Calculated properties

hexagonal gallium nitride, Cd-Cd pair (Cd_Ga–Cd_Ga), charge -1, spin 1/2, about Cs symmetry, nucleus: Ga with 4 N at 1.92 to 1.96 Å, 4.59 Å from the atom with the most spin, mean of 2 alike by DD-PBE0 on HSE06 geometries → ⁶⁹Ga quadrupole coupling constant -8.39 MHz, ∫(ρ↑ − ρ↓) dV over the atom's Voronoi cell 0.000 electrons